## BaSrCaRuO6 (F-43m, No. 216)
HSE06 results
remark: not the ground state
density of states within about 0.4 eV of the Fermi energy: 0.291 states/eV per atom
spin polarisation in the vicinity of the Fermi level: 99.51 %
highest Γ-point phonon frequency of the simulation cell: 817.2 1/cm
maximum spin magnetic moment on a single atom: 1.288 Bohr magnetons